Calculated properties

formula, symmetry, system, theory, remark, result
YSeF, #194, -, vdW-DF3-opt1, -, theoretical maximum bandgap in the neighbourhood of the Fermi energy 1.783 eV; theoretical occupied-unoccupied gap 1.783 eV
La-Pt-Ni-Al compound LaPtNiAl, #160, "neutral point defect Ni(Pt), supercell of 32 atoms", PBEsol, -, mean density of states in a window of roughly ±0.4 eV centred on EF 0.588 states/eV per atom
ordered Cd0.5Zn0.5SiAs2, #82, -, LDA, -, electron effective mass 0.07 m0
Mn-Al compound MnAl, #221, "point defect W(Al), 6.25% W-doped", OFR2, -, mean density of states in a window of roughly ±0.4 eV centred on EF 0.795 states/eV per atom; spin polarization near the Fermi level -17.69 %; total spin magnetic moment of the cell 44.73 Bohr magnetons; highest spin moment of any atom 2.967 Bohr magnetons
Hf6PdRhCo2Cu2Al6, P-6, -, r²SCAN, -, "E_mix (ref. Hf3RhCoCuAl3 and Hf3PdCoCuAl3, both P-6) 0.109 meV atom⁻¹"
rhodium nickel selenide (Rh2NiSe6), #2, -, PBEsol, -, cell length a 3.679 Å; cell length b 4.871 Å; cell parameter along the c axis 9.347 Å; mass per unit volume 7.465 g/cm^3; average distance from each atom to its closest neighbor 2.423 Å; average nearest-neighbor distance around Ni (CN = 6) 2.414 Å
ordered Sn0.4375Si0.5625, #25, "point defect In(Sn) (site 6 of 7), sublattice concentration 1/14", PET-MAD-S 1.6 (machine-learned potential), -, ΔE_sub 0.02 eV
Li2BaSiSSe3, #8, -, PET-OMat-S (machine-learned potential), -, "Voigt–Reuss–Hill shear modulus 17.43 GPa; VRH Young's modulus 44.86 GPa; Poisson's ratio (Hill) 0.287; vL (polycrystal) 3.952 km/s; speed of sound (shear waves, polycrystal) 2.161 km/s; θD from the mean sound velocity 245.6 K"
ordered Hf0.75Ti0.25SeTe, #156, "point defect Ta(Hf) (next to 3 Se and 3 Te), sublattice concentration 1/9", r²SCAN+D3(BJ)-ATM, -, ΔE_sub 2.11 eV
BaMgAsF, -, "(100) film, about 11 Å thick (on the ordered crystal's own axes), with Sb for the outermost As", HSE06, -, ionization potential (IP) 3.77 eV
ordered Cs0.5K0.5NaTe(10-10) surface, #164, d_slab = 13.9 Å, HSE06, -, theoretical minimum direct band gap 1.980 eV
Mg2Pb3S4Se, R-3m, "(11-20) surface, 6.0 Å film", HSEsol, -, theoretical Eg 0.74 eV
palladium indium antimonide (Pd3In2Sb), #63, -, SOGGA, doubtful: it includes the strain energy of another functional's geometry, ΔHf -0.45 eV atom⁻¹
Al4B3P3As4, #160, -, r²SCAN, -, cell length a 3.674 Å; cell parameter along the c axis 64.67 Å
Fe2P2O7, #12, -, r²SCAN, -, cell length a 6.528 Å; cell length b 8.018 Å; cell parameter along the c axis 4.701 Å; mass per unit volume 3.931 g/cm^3; average distance from each atom to its closest neighbor 1.620 Å; β angle of the conventional unit cell 101.3 deg
Ti4SnC2P, #187, "point defect Ta(Ti) (site 2 of 2), sublattice concentration 1/16", HISS, -, mean density of states in a window of roughly ±0.4 eV centred on EF 0.231 states/eV per atom